Simulation summary

Calculations on an O atom (neighbours Ga at 1.91 Å (which has 3 O), Zn at 1.97 Å (4 O), In at 2.20 Å (6 O), Zn at 2.24 Å (5 O); 2.88 Å from the defect) at an O vacancy holding one H (charge -1; as H on metal; the missing O was bonded to 1 In, 1 Ga and 1 Zn; nearest metals Zn at 1.7 Å, In at 1.9 Å, Ga at 2.3 Å, Ga at 2.6 Å and Ga at 3.1 Å) in amorphous InGaZnO₄ (a-InGaZnO₄) with r²SCAN ΔSCF (remark: not checked against measurements; a learned potential made the glass; it may ionize in a larger cell; metals trap two of the electrons, and in HSE06 such forms are almost never as stable as charge +1; without the cell's charged background, about 0.2 eV higher per unit of positive charge) yield an O 1s XPS binding energy shift vs. the mean over O atoms in the defect-free film of -0.09 eV.

Calculations on the elementary step AlH₃(N(CH₃)₃)(ads) → AlH₃(ads) + N(CH₃)₃(ads) on Mo(110) bearing a Cl precoverage of 8.0 nm⁻² (1.12 nm² cell) with rev-vdW-DF2 (remark: this method missed its lab check on clean surfaces' barriers; the layer rearranges into a higher form than its reference, and a lower one may exist; it may split as it lands; the barrier may be too high, as the path starts above the reactants' lowest state; only an estimate, as no saddle converged) yield an intrinsic activation energy of the surface step, from the adsorbed reactant of 2.11 eV.

With r²SCAN+rVV10, we obtain for initially bare Au(100), after adsorbing 17.8 S per nm² (1.34 nm² cell) (remark: a rebuilt layer, which a real surface needn't reach) an average Bader charge, before surface modification, on surface Au atoms that receive 1 added S of 0.01 e, a q_Au from Bader analysis, averaged over surface Au with 1 bonded added S, after modification of 0.08 e, an initial mean bond distance to back-bonded Au neighbors, intact bonds, for surface Au that takes up 1 added S of 2.900 Å and a post-modification average Au–Au back-bond distance (unbroken bonds) at surface Au sites with 1 added S of 2.919 Å.

With optB88-vdW//rev-vdW-DF2, we obtain for Si₃H₈ adsorbed on the (100) face of CoSi terminated by both cobalt and silicon and already bearing 13.7 silicon adatoms per square nanometer (1.17 nm² cell) (remark: the same calculation in rev-vdW-DF2 missed its lab check on clean surfaces) an E_ads (negative if bound) of -0.68 eV.

With r²SCAN+rVV10//rev-vdW-DF2, we obtain for the reaction Ir(EtCp)(chd)* → Ir(chd)* + (EtCp)* on Ir(211) precovered with 5.5 H per nm² (1.82 nm² cell, chd: 1,3-cyclohexadiene) (remark: the same calculation in rev-vdW-DF2 missed its lab check on clean surfaces' barriers) an E_TS − E(gas-phase reactant) of -4.09 eV and a ΔE_TS relative to the clean surface (gas-phase reference for both) of 1.49 eV.

Calculations on a 6-layer WS₂ stack with AbA CaC AbA BcB AbA BcB stacking (sites lettered from the bottom, anions in capitals) with rev-vdW-DF2 with spin-orbit coupling (remark: not checked against measurements) yield an average electrostatic potential at the atoms of layer 2 relative to those of layer 1 (layers numbered from the bottom) of 67.9 mV, an average electrostatic potential at the atoms of layer 3 relative to those of layer 2 (layers numbered from the bottom) of -60.1 mV, an average electrostatic potential at the atoms of layer 4 relative to those of layer 3 (layers numbered from the bottom) of -59.7 mV, an average electrostatic potential at the atoms of layer 5 relative to those of layer 4 (layers numbered from the bottom) of 59.0 mV and an average electrostatic potential at the atoms of layer 6 relative to those of layer 5 (layers numbered from the bottom) of -67.9 mV.

Calculations on a single Mn adatom on monolayer 1T-SnS2 (including any reaction with the surface) with HSE06+D3(BJ)//r²SCAN+rVV10 (remark: the same calculation in r2SCAN+rVV10 missed its lab check; it reacts with the surface, and a lower structure may well be missing) yield an adatom binding energy E_b, free-atom reference (positive = bound) of 3.03 eV.

With RPBE, we obtain for Cl substituting for Si at the coincidence interface of Pnma NiSi(010) with Ta-terminated WC-type TaN(0001) (one solute atom per 1.42 nm², matched at 5:19 surface cells, rotated by 7.4°, TaN strained by 3.5% and -3%) (remark: not checked against measurements; an idealized interface, with no sites tried inside the TaN) an impurity segregation energy at the most favourable site with respect to a substitutional lattice site in bulk NiSi (negative = exothermic) of -1.38 eV.

Calculations on an As_Ga-V_Ga pair in cubic gallium monoarsenide (charge -2, spin 1/2, about Cs symmetry, nucleus: As with 4 As at 2.50 to 2.58 Å, part of the defect, 2.58 Å from the atom with the most spin) with PBEsol on HSE06 geometries yield an eQV_zz/h at the ⁷⁵As nucleus of -48.7 MHz and a N↑ − N↓ in the atom's Voronoi cell of 0.092 electrons.

Calculations on a Re_Hf center in hafnium(IV) silicate (HfSiO₄) in No. 141 with HSE06 hybrid DFT yield a shortest Re–O separation, defect charge +3 of 1.93 Å, an off-centre displacement of the Re atom at charge +3 of 0.00 Å, a shortest Re–O separation, defect charge +2 of 2.01 Å, an off-centre displacement of the Re atom at charge +2 of 0.00 Å, a shortest Re–O separation, defect charge +1 of 1.99 Å and an off-centre displacement of the Re atom at charge +1 of 0.18 Å.

Calculations on Ga₂S₂Se monolayer, α-In₂Se₃ structure, sulfur-gallium-sulfur-gallium-selenium from the bottom (the polar form is the one with its fourfold metal below, uniform polarization reversal at fixed lattice, starting with the fourfold metal below and sixfold above, s is the path length over all atoms) with r²SCAN+rVV10 (remark: not checked against measurements) yield a height of the middle anion above the metals' mean at s = 0.35 Å of 0.33 Å, a height of the middle anion above the metals' mean at s = 0.67 Å of 0.30 Å, a height of the middle anion above the metals' mean at s = 0.99 Å of 0.24 Å, a height of the middle anion above the metals' mean at s = 1.31 Å of 0.18 Å, a height of the middle anion above the metals' mean at s = 1.72 Å of 0.09 Å and a height of the middle anion above the metals' mean at s = 2.07 Å of 0.01 Å.

Calculations on an ordered alloy formed by replacing 1 out of every 8 P atoms with As in indium monophosphide (InP) in No. 216 (neutral In8P7As cell of symmetry F-43m, in shear on (111) along [11-2], other stresses relaxed) with DFT (PBEsol) (remark: not checked against measurements; earlier instabilities weren't tested) yield a theoretical strength in shear τ_th (first local maximum of the Cauchy stress) of 3.83 GPa, an engineering shear strain γ at the ideal shear strength of 31.5 % and a solute-induced relative change in the ideal shear strength (ISS) of the host of -3.8 %.

With r²SCAN with semicore states, we obtain for an O atom (bonded to 3 In and 1 Ga at 1.97 to 2.32 Å) in amorphous In-Ga oxide (In:Ga = 2:1) (defect-free, quenched sample 5) (remark: such values missed their lab check; a learned potential made the glass) a ¹⁷O NMR quadrupolar coupling parameter C_Q of 1.63 MHz.

Calculations on a S_O-Liᵢ pair in α-quartz silicon(IV) oxide in No. 154 (net spin 0 μB at charge +1 and 1 μB at charge 0) with HSE06 hybrid DFT (remark: a lower electronic state was found; one charge is never the lowest (negative U); the pair isn't bound at some charges; from an extrapolated curve; such values missed their lab check) yield a ΔE_rel at q = 0, initial geometry q = +1 of 3.11 eV.

With LC-ωPBE-D3(BJ)/SMD//B3LYP-D4, we obtain for the cleavage of the Zn–O bond of the Zn(OH)(H₂O)₂–OZn(OH)(H₂O)₂ cluster by HCl in aqueous solution (model of In, Ga, Zn or Sn oxide, e.g. IGZO or ITO) (3 further explicit waters, etchant at 1 mol/L, its parts already together, a path on which the metal first binds the new group) (remark: this method missed its lab check; the metal has fewer neighbors than in many solids, so may react far more easily than its film; the metal may hold too few waters; ωB97M-V's barriers on metals are below measured ones; forms with a further bridge, which can be much lower, were left out) an overall free-energy barrier ΔG‡ (25 °C, largest climb from the reactants or any earlier minimum) of 42.9 kJ mol⁻¹ and a log10 of the pseudo-first-order Eyring rate constant per bond in s⁻¹ at 25 °C and 1 mol/L preassociated etchant of 5.3.

Calculations on a S_O-S_O pair in monoclinic hafnium(IV) oxide (charge -1, spin 1/2, on the O site with 3 Hf at a mean 2.08 Å and the O site with 3 Hf at a mean 2.08 Å, about C1 symmetry, nucleus: Hf with 5 O at 2.08 to 2.38 Å and 2 S at 2.41 to 2.45 Å, with the most spin) with HSE06 hybrid DFT (remark: hardly checked against measurements for such a metal; the orbital term is left out, and may be large; the isotropic part lacks core polarization) yield an A_iso(¹⁷⁷Hf) of 38.0 MHz and a ¹⁷⁷Hf anisotropic hyperfine parameter b (A∥ = a + 2b) of 9.42 MHz.